{"compound": "a-HfO₂ with a surface OH coverage of 6.7 per nm²", "system": "reaction GeCl4 → GeCl3* + Cl*, simulation cell cross-section 1.19 nm²", "method": "optB88-vdW//r2SCAN+rVV10", "remark": "r2SCAN+rVV10 missed its lab check on barriers; a higher saddle may lie on the way; a lower path may exist; one patch of a glass that a learned potential made", "activation barrier relative to the adsorbed state [eV]": 0.62, "ΔE‡ relative to the separated reactants [eV]": -0.56}
{"compound": "amorphous Ta2O5 with 4.7 OH per nm²", "system": "reaction C2H5O* + H2 → EtOH + H* at a full inhibitor layer of ethanol (bound by EtOH + OH* → C2H5O* + H2O; 4.7 per nm²), 1.27 nm² cell", "method": "ωB97M-V//r2SCAN+rVV10", "remark": "r2SCAN+rVV10 missed its lab check on layers' densities and losses; a higher saddle may lie on the way; an unconfirmed saddle; one patch of a glass that a learned potential made; the slab has a lower form", "activation barrier relative to the adsorbed state [eV]": 1.42, "ΔE‡ relative to the separated reactants [eV]": 1.31}
{"compound": "bare TiN(100) surface", "system": "reaction C4H7O* + H2O → butanal + OH* at a full inhibitor layer of butanal (bound by butanal → C4H7O* + ½ H2; 5.6 per nm²), simulation cell cross-section 1.78 nm²", "method": "r2SCAN+rVV10", "remark": "this method missed its lab check on layers' densities and losses; includes a rearrangement of the surface", "activation barrier relative to the adsorbed state [eV]": 0.73}
{"compound": "bare Cu(111)", "system": "reaction C3H4F3S* → C3H4F3* + S* at a full inhibitor layer of CF3C2H4SH (bound by CF3C2H4SH → C3H4SF3* + ½ H2; 6.1 per nm²), 1.48 nm² cell", "method": "r2SCAN+rVV10", "remark": "this method missed its lab check on layers' densities and losses; a structure isn't fully relaxed", "Ea [eV]": 1.54}